DFT results

- pseudomorphic Cu on monolayer h-BN: rev-vdW-DF2 (remark: the same calculation in r2SCAN+rVV10 missed its lab check on wetting) formation energy per atom of monolayer 1 relative to the unstrained bulk metal (negative = wetting) 0.78 eV, film growth energy per atom for monolayer 2, referenced to the relaxed bulk metal 0.17 eV, film growth energy per atom for monolayer 3, referenced to the relaxed bulk metal 0.00 eV, surface energy change Δγ at 1 ML, with the film metal referenced to its bulk 2.30 J m⁻², energy released per atom on forming the first monolayer from free gas-phase atoms (positive if exothermic) 2.81 eV
- pseudomorphic Ru on bare TiN(111), ending in Ti: PBEsol (remark: the same calculation in r2SCAN+rVV10 missed its lab check on wetting; the slab's magnetism may be an artefact) formation energy per atom of monolayer 1 relative to the unstrained bulk metal (negative = wetting) 0.00 eV, film growth energy per atom for monolayer 2, referenced to the relaxed bulk metal 0.88 eV, film growth energy per atom for monolayer 3, referenced to the relaxed bulk metal 0.43 eV, surface energy change Δγ at 1 ML, with the film metal referenced to its bulk 0.00 J m⁻², energy released per atom on forming the first monolayer from free gas-phase atoms (positive if exothermic) 7.77 eV
- pseudomorphic Nb/Ir(110): PBEsol (remark: the same calculation in r2SCAN+rVV10 missed its lab check on wetting) formation energy per atom of monolayer 1 relative to the unstrained bulk metal (negative = wetting) -1.10 eV, film growth energy per atom for monolayer 2, referenced to the relaxed bulk metal 0.31 eV, film growth energy per atom for monolayer 3, referenced to the relaxed bulk metal 0.16 eV, surface energy change Δγ at 1 ML, with the film metal referenced to its bulk -1.71 J m⁻², energy of the substrate-capped first monolayer relative to the uncapped overlayer, per film atom -0.39 eV
- pseudomorphic Os/Ni(111): r2SCAN+rVV10 (remark: this method missed its lab check on wetting; the program warned about an electronic state) formation energy per atom of monolayer 1 relative to the unstrained bulk metal (negative = wetting) 1.15 eV, film growth energy per atom for monolayer 2, referenced to the relaxed bulk metal 1.28 eV, film growth energy per atom for monolayer 3, referenced to the relaxed bulk metal 1.31 eV, surface energy change Δγ at 1 ML, with the film metal referenced to its bulk 3.56 J m⁻², energy released per atom on forming the first monolayer from free gas-phase atoms (positive if exothermic) 7.41 eV, energy of the substrate-capped first monolayer relative to the uncapped overlayer, per film atom 0.11 eV
- pseudomorphic Ti/Os(0001): PBEsol (remark: the same calculation in r2SCAN+rVV10 missed its lab check on wetting) formation energy per atom of monolayer 1 relative to the unstrained bulk metal (negative = wetting) -0.48 eV, film growth energy per atom for monolayer 2, referenced to the relaxed bulk metal 0.03 eV, film growth energy per atom for monolayer 3, referenced to the relaxed bulk metal 0.15 eV, surface energy change Δγ at 1 ML, with the film metal referenced to its bulk -1.20 J m⁻², energy released per atom on forming the first monolayer from free gas-phase atoms (positive if exothermic) 6.31 eV, energy of the substrate-capped first monolayer relative to the uncapped overlayer, per film atom -0.19 eV
- pseudomorphic Co on Al(111): RPBE (remark: the same calculation in r2SCAN+rVV10 missed its lab check on wetting) formation energy per atom of monolayer 1 relative to the unstrained bulk metal (negative = wetting) 0.51 eV, film growth energy per atom for monolayer 2, referenced to the relaxed bulk metal 0.21 eV, film growth energy per atom for monolayer 3, referenced to the relaxed bulk metal 0.33 eV, surface energy change Δγ at 1 ML, with the film metal referenced to its bulk 1.14 J m⁻², energy released per atom on forming the first monolayer from free gas-phase atoms (positive if exothermic) 3.84 eV, energy of the substrate-capped first monolayer relative to the uncapped overlayer, per film atom -0.94 eV
- pseudomorphic Mg film on the bare ZrN(100) surface: r2SCAN+rVV10 (remark: this method missed its lab check on wetting) formation energy per atom of monolayer 1 relative to the unstrained bulk metal (negative = wetting) -0.13 eV, film growth energy per atom for monolayer 2, referenced to the relaxed bulk metal 0.02 eV, film growth energy per atom for monolayer 3, referenced to the relaxed bulk metal 0.02 eV, surface energy change Δγ at 1 ML, with the film metal referenced to its bulk -0.19 J m⁻², energy released per atom on forming the first monolayer from free gas-phase atoms (positive if exothermic) 1.94 eV
- pseudomorphic Ni on Co(0001): rev-vdW-DF2 (remark: the same calculation in r2SCAN+rVV10 missed its lab check on wetting) formation energy per atom of monolayer 1 relative to the unstrained bulk metal (negative = wetting) -0.12 eV, film growth energy per atom for monolayer 2, referenced to the relaxed bulk metal 0.02 eV, film growth energy per atom for monolayer 3, referenced to the relaxed bulk metal 0.01 eV, surface energy change Δγ at 1 ML, with the film metal referenced to its bulk -0.36 J m⁻², energy of the substrate-capped first monolayer relative to the uncapped overlayer, per film atom 0.16 eV
- pseudomorphic Os on Mg(0001): RPBE (remark: the same calculation in r2SCAN+rVV10 missed its lab check on wetting) formation energy per atom of monolayer 1 relative to the unstrained bulk metal (negative = wetting) 2.69 eV, film growth energy per atom for monolayer 2, referenced to the relaxed bulk metal 0.77 eV, film growth energy per atom for monolayer 3, referenced to the relaxed bulk metal 0.80 eV, surface energy change Δγ at 1 ML, with the film metal referenced to its bulk 4.78 J m⁻², energy released per atom on forming the first monolayer from free gas-phase atoms (positive if exothermic) 4.90 eV, energy of the substrate-capped first monolayer relative to the uncapped overlayer, per film atom -1.28 eV
- pseudomorphic Ni/Al(111): RPBE (remark: the same calculation in r2SCAN+rVV10 missed its lab check on wetting) formation energy per atom of monolayer 1 relative to the unstrained bulk metal (negative = wetting) 0.00 eV, film growth energy per atom for monolayer 2, referenced to the relaxed bulk metal 0.48 eV, film growth energy per atom for monolayer 3, referenced to the relaxed bulk metal 0.25 eV, surface energy change Δγ at 1 ML, with the film metal referenced to its bulk 0.00 J m⁻², energy released per atom on forming the first monolayer from free gas-phase atoms (positive if exothermic) 4.13 eV, energy of the substrate-capped first monolayer relative to the uncapped overlayer, per film atom -0.72 eV
- pseudomorphic Ir/Au(111): rev-vdW-DF2 (remark: the same calculation in r2SCAN+rVV10 missed its lab check on wetting) formation energy per atom of monolayer 1 relative to the unstrained bulk metal (negative = wetting) 1.53 eV, film growth energy per atom for monolayer 2, referenced to the relaxed bulk metal 0.08 eV, film growth energy per atom for monolayer 3, referenced to the relaxed bulk metal 0.18 eV, surface energy change Δγ at 1 ML, with the film metal referenced to its bulk 3.31 J m⁻², energy released per atom on forming the first monolayer from free gas-phase atoms (positive if exothermic) 6.18 eV, energy of the substrate-capped first monolayer relative to the uncapped overlayer, per film atom -0.48 eV
- pseudomorphic Ti on Mg(0001): PBEsol (remark: the same calculation in r2SCAN+rVV10 missed its lab check on wetting) formation energy per atom of monolayer 1 relative to the unstrained bulk metal (negative = wetting) 1.27 eV, film growth energy per atom for monolayer 2, referenced to the relaxed bulk metal -0.20 eV, surface energy change Δγ at 1 ML, with the film metal referenced to its bulk 2.34 J m⁻², energy released per atom on forming the first monolayer from free gas-phase atoms (positive if exothermic) 4.55 eV, energy of the substrate-capped first monolayer relative to the uncapped overlayer, per film atom -0.57 eV
- pseudomorphic Ru on bare TaC(100): RPBE (remark: the same calculation in r2SCAN+rVV10 missed its lab check on wetting) formation energy per atom of monolayer 1 relative to the unstrained bulk metal (negative = wetting) 0.99 eV, film growth energy per atom for monolayer 2, referenced to the relaxed bulk metal 0.45 eV, film growth energy per atom for monolayer 3, referenced to the relaxed bulk metal 0.34 eV, surface energy change Δγ at 1 ML, with the film metal referenced to its bulk 1.60 J m⁻², energy released per atom on forming the first monolayer from free gas-phase atoms (positive if exothermic) 4.99 eV
- pseudomorphic Ta/Pd(100): RPBE (remark: the same calculation in r2SCAN+rVV10 missed its lab check on wetting; the program warned about an electronic state; the slab's magnetism may be an artefact) formation energy per atom of monolayer 1 relative to the unstrained bulk metal (negative = wetting) 0.36 eV, film growth energy per atom for monolayer 2, referenced to the relaxed bulk metal -0.36 eV, film growth energy per atom for monolayer 3, referenced to the relaxed bulk metal 0.31 eV, surface energy change Δγ at 1 ML, with the film metal referenced to its bulk 0.74 J m⁻², energy released per atom on forming the first monolayer from free gas-phase atoms (positive if exothermic) 7.11 eV, energy of the substrate-capped first monolayer relative to the uncapped overlayer, per film atom -1.54 eV
- pseudomorphic W on bare MgO(100): rev-vdW-DF2 (remark: the same calculation in r2SCAN+rVV10 missed its lab check on wetting) formation energy per atom of monolayer 1 relative to the unstrained bulk metal (negative = wetting) 3.47 eV, film growth energy per atom for monolayer 2, referenced to the relaxed bulk metal 0.00 eV, film growth energy per atom for monolayer 3, referenced to the relaxed bulk metal 0.54 eV, surface energy change Δγ at 1 ML, with the film metal referenced to its bulk 6.32 J m⁻², energy released per atom on forming the first monolayer from free gas-phase atoms (positive if exothermic) 5.26 eV
- pseudomorphic Au/Pd(100): r2SCAN+rVV10 (remark: this method missed its lab check on wetting; the program warned about an electronic state; the slab's magnetism may be an artefact) formation energy per atom of monolayer 1 relative to the unstrained bulk metal (negative = wetting) -0.44 eV, film growth energy per atom for monolayer 2, referenced to the relaxed bulk metal 0.00 eV, surface energy change Δγ at 1 ML, with the film metal referenced to its bulk -0.93 J m⁻², energy released per atom on forming the first monolayer from free gas-phase atoms (positive if exothermic) 4.26 eV, energy of the substrate-capped first monolayer relative to the uncapped overlayer, per film atom 0.31 eV
- pseudomorphic Ru on Cu(111): r2SCAN+rVV10 (remark: this method missed its lab check on wetting) formation energy per atom of monolayer 1 relative to the unstrained bulk metal (negative = wetting) 0.94 eV, film growth energy per atom for monolayer 2, referenced to the relaxed bulk metal 0.29 eV, film growth energy per atom for monolayer 3, referenced to the relaxed bulk metal 0.38 eV, surface energy change Δγ at 1 ML, with the film metal referenced to its bulk 2.73 J m⁻², energy released per atom on forming the first monolayer from free gas-phase atoms (positive if exothermic) 5.73 eV, energy of the substrate-capped first monolayer relative to the uncapped overlayer, per film atom -0.06 eV
- pseudomorphic Pd on Mg(0001): rev-vdW-DF2 (remark: the same calculation in r2SCAN+rVV10 missed its lab check on wetting) formation energy per atom of monolayer 1 relative to the unstrained bulk metal (negative = wetting) -0.13 eV, film growth energy per atom for monolayer 2, referenced to the relaxed bulk metal 0.60 eV, film growth energy per atom for monolayer 3, referenced to the relaxed bulk metal 0.27 eV, surface energy change Δγ at 1 ML, with the film metal referenced to its bulk -0.23 J m⁻², energy released per atom on forming the first monolayer from free gas-phase atoms (positive if exothermic) 4.15 eV, energy of the substrate-capped first monolayer relative to the uncapped overlayer, per film atom -0.90 eV
- pseudomorphic Os/Rh(110): r2SCAN+rVV10 (remark: this method missed its lab check on wetting; the slab's magnetism may be an artefact) formation energy per atom of monolayer 1 relative to the unstrained bulk metal (negative = wetting) 0.85 eV, film growth energy per atom for monolayer 2, referenced to the relaxed bulk metal -0.03 eV, film growth energy per atom for monolayer 3, referenced to the relaxed bulk metal 0.27 eV, surface energy change Δγ at 1 ML, with the film metal referenced to its bulk 1.34 J m⁻², energy released per atom on forming the first monolayer from free gas-phase atoms (positive if exothermic) 7.71 eV, energy of the substrate-capped first monolayer relative to the uncapped overlayer, per film atom -0.71 eV
- pseudomorphic Co film on the bare MgO(100) surface: PBEsol (remark: the same calculation in r2SCAN+rVV10 missed its lab check on wetting) formation energy per atom of monolayer 1 relative to the unstrained bulk metal (negative = wetting) 2.72 eV, film growth energy per atom for monolayer 2, referenced to the relaxed bulk metal -0.59 eV, film growth energy per atom for monolayer 3, referenced to the relaxed bulk metal 0.42 eV, surface energy change Δγ at 1 ML, with the film metal referenced to its bulk 4.96 J m⁻², energy released per atom on forming the first monolayer from free gas-phase atoms (positive if exothermic) 3.10 eV
- pseudomorphic Rh on Ni(111): PBEsol (remark: the same calculation in r2SCAN+rVV10 missed its lab check on wetting) formation energy per atom of monolayer 1 relative to the unstrained bulk metal (negative = wetting) 0.41 eV, film growth energy per atom for monolayer 2, referenced to the relaxed bulk metal 0.57 eV, film growth energy per atom for monolayer 3, referenced to the relaxed bulk metal 0.57 eV, surface energy change Δγ at 1 ML, with the film metal referenced to its bulk 1.27 J m⁻², energy released per atom on forming the first monolayer from free gas-phase atoms (positive if exothermic) 6.26 eV, energy of the substrate-capped first monolayer relative to the uncapped overlayer, per film atom 0.17 eV
- pseudomorphic Al/Ta(110): PBEsol (remark: the same calculation in r2SCAN+rVV10 missed its lab check on wetting) formation energy per atom of monolayer 1 relative to the unstrained bulk metal (negative = wetting) -0.77 eV, film growth energy per atom for monolayer 2, referenced to the relaxed bulk metal -0.09 eV, film growth energy per atom for monolayer 3, referenced to the relaxed bulk metal 0.05 eV, surface energy change Δγ at 1 ML, with the film metal referenced to its bulk -1.62 J m⁻², energy released per atom on forming the first monolayer from free gas-phase atoms (positive if exothermic) 4.58 eV, energy of the substrate-capped first monolayer relative to the uncapped overlayer, per film atom 0.71 eV
- pseudomorphic Os on bare cubic TaN(100): r2SCAN+rVV10 (remark: this method missed its lab check on wetting; depends on the slab's thickness, as the crystal is unstable; includes a change of the substrate itself; a soft, vacancy-free slab, unlike the real crystal; the slab's layers can slide, which moves energies by 0.2 eV) formation energy per atom of monolayer 1 relative to the unstrained bulk metal (negative = wetting) 1.64 eV, surface energy change Δγ at 1 ML, with the film metal referenced to its bulk 2.73 J m⁻², energy released per atom on forming the first monolayer from free gas-phase atoms (positive if exothermic) 6.92 eV
- pseudomorphic Ag/Zr(0001): RPBE (remark: the same calculation in r2SCAN+rVV10 missed its lab check on wetting; the slab's magnetism may be an artefact) formation energy per atom of monolayer 1 relative to the unstrained bulk metal (negative = wetting) -0.52 eV, film growth energy per atom for monolayer 2, referenced to the relaxed bulk metal 0.11 eV, film growth energy per atom for monolayer 3, referenced to the relaxed bulk metal 0.14 eV, surface energy change Δγ at 1 ML, with the film metal referenced to its bulk -0.91 J m⁻², energy released per atom on forming the first monolayer from free gas-phase atoms (positive if exothermic) 2.54 eV, energy of the substrate-capped first monolayer relative to the uncapped overlayer, per film atom 0.86 eV